Compound  Space group  System  Functional  Remark  Result
MgO  Fm-3m, cubic  N–H defect pair (N_O–H_i), charge 0, atom: O with 6 Mg at 2.02 to 2.12 Å, 3.7 Å from the defect  r2SCAN  -  ground-state q_Bader(O) -1.67 e; change in O Bader charge relative to the perfect crystal 0.00 e
bixbyite In2O3  Ia-3, cubic  oxygen divacancy (VO–VO), in the q = +2 charge state  r2SCAN  the vacancy's electrons may be shared out unevenly  mean QTAIM charge q(O) of 2 atoms 3.9 Å from the centre of the defect -1.27 e; mean QTAIM charge q(O) of 2 atoms 4.0 Å from the centre of the defect -1.27 e